Simulation summary

We ran PBE+D3(BJ) on ordered In₀.₂₅Al₀.₇₅Sb (#25) (under biaxial strain of -0.75% in the (100) plane) and found that its strain energy is 1.113 meV/atom and its direction-averaged in-plane stress σip (positive for tension) is -0.781 GPa.

We ran PET-OMAD-S (machine-learned potential) on ordered In₀.₅Ga₀.₅N (#8) (biaxially strained by +2.4% in the (010) plane, cell otherwise fixed) and found that its strain energy is 16.43 meV/atom and its direction-averaged in-plane stress σip (positive for tension) is 7.819 GPa.

We ran Tersoff (force field) on SiO2 (P6422) (+4.5% uniaxial strain along [1-100]) and found that its strain energy is 7.987 meV/atom and its uniaxial stress σ (positive in tension) is 4.166 GPa.

When wurtzite boron nitride (+2% uniaxial deformation along [112̄0]) is calculated with non-SCC DFTB (tight binding), the strain energy is 5.044 meV/atom and the uniaxial stress σ (positive in tension) is 12.29 GPa.

When GaAl₃AsSb₃ (#8) (under biaxial strain of +2% in the (100) plane) is calculated with DFT-PBEsol, the strain energy is 7.953 meV/atom and the direction-averaged in-plane stress σip (positive for tension) is 2.272 GPa.

We ran PET-OMat-S (machine-learned potential) on CuPt-ordered GaAs₀.₅Sb₀.₅ (under biaxial strain of -1.5% in the (0001) plane) and found that its strain energy is 4.494 meV/atom and its direction-averaged in-plane stress σip (positive for tension) is -1.811 GPa.

When W₂MoO₉ (#65) (under biaxial strain of +2% in the (010) plane) is calculated with DFT-PBE (remark: doubtful), the strain energy is 16.24 meV/atom.

We ran PET-MAD-S 1.6 (machine-learned potential) on C16 Zr₂Ni (#140) (-3% uniaxial deformation along [100]) and found that its strain energy is 2.010 meV/atom and its uniaxial stress σ (positive in tension) is -1.425 GPa.

When ordered W₀.₈Mo₀.₂ (#69) (under biaxial strain of -0.5% in the (100) plane) is calculated with PET-MAD-S 1.6 (machine-learned potential), the strain energy is 1.044 meV/atom and the direction-averaged in-plane stress σip (positive for tension) is -2.161 GPa.

We ran DFT (LDA) on BaCaW₂O₈ (#82) (biaxially strained by -1.5% in the (001) plane, cell otherwise fixed) and found that its strain energy is 4.250 meV/atom and its direction-averaged in-plane stress σip (positive for tension) is -3.379 GPa.

When BaCaTi₂O₆ (#225) (biaxially strained by +3% in the (110) plane, cell otherwise fixed) is calculated with DFT-PBEsol, the strain energy is 27.55 meV/atom and the direction-averaged in-plane stress σip (positive for tension) is 11.47 GPa.

We ran DFT-PBEsol on CaMnBi2 (P4/nmm) (+2.4% biaxial strain in the (100) plane) (remark: doubtful) and found that its strain energy is 4.886 meV/atom.

When B1 titanium carbide (-1% uniaxial deformation along [001]) is calculated with MEAM (force field), the strain energy is 1.695 meV/atom and the uniaxial stress σ (positive in tension) is -5.088 GPa.

We ran MACE-MPA-0 (machine-learned potential) on an isolated sheet of PbMnCl₂I₂ (both in-plane lattice constants changed by +2.4%) and found that its strain energy is 5.950 meV/atom and its mean normal membrane stress (tension positive) is 0.739 N/m.

We ran PBE+D3 on InGaSSe (P-6m2) (-1% uniaxial strain along [1-100]) and found that its strain energy is 0.633 meV/atom and its uniaxial stress σ (positive in tension) is -0.706 GPa.

When ordered Sc₀.₅In₀.₅N (#8) (shear strain of +3.6% between the [001] and [010] directions) is calculated with PET-OMAD-S (machine-learned potential), the strain energy is 2.117 meV/atom and the shear stress component is 1.282 GPa.

When AuAg3 (Pmmn) (-2.4% uniaxial strain along [010]) is calculated with PET-OMat-S (machine-learned potential), the strain energy is 3.149 meV/atom and the uniaxial stress σ (positive in tension) is -2.368 GPa.

We ran rev-vdW-DF2 on ordered WS₀.₅Se₁.₅ (#31) (shear strain of +5.4% between the [100] and [010] directions) and found that its strain energy is 2.811 meV/atom and its shear stress component is 0.755 GPa.

We ran DFT-PBEsol on YBCO (YBa2Cu3O7) (-4.5% biaxial strain in the (010) plane) (remark: doubtful) and found that its strain energy is 38.30 meV/atom.

When In3GaSbP3 (R3m) (-1.5% biaxial strain in the (0001) plane, other dimensions held) is calculated with PET-OMAD-S (machine-learned potential), the strain energy is 5.260 meV/atom and the direction-averaged in-plane stress σip (positive for tension) is -2.214 GPa.

When Na₂Mn₂AsSb (#99) (-2.4% uniaxial deformation along [110]) is calculated with PET-OMat-S (machine-learned potential) (remark: doubtful: it relaxed to a cell whose proportions differ from the given one's by over 8%), the strain energy is 2.406 meV/atom and the uniaxial stress σ (positive in tension) is -1.699 GPa.

When 10H-silicon carbide (#156) (uniaxially strained by -3.6% along [0001], zero transverse strain) is calculated with DFT-PBEsol, the strain energy is 25.03 meV/atom and the uniaxial stress σ (positive in tension) is -20.97 GPa.

When Cr2S3 (R-3) (+2.4% uniaxial strain along [0001], other dimensions held) is calculated with CHGNet 0.3.0 (machine-learned potential), the strain energy is 1.871 meV/atom and the uniaxial stress σ (positive in tension) is 1.392 GPa.

When Ba2ZrTiO6 (Amm2) (+3% biaxial strain in the (001) plane, other dimensions held) is calculated with rigid-ion Morse (force field) (remark: doubtful), the strain energy is 29.09 meV/atom and the direction-averaged in-plane stress σip (positive for tension) is 10.42 GPa.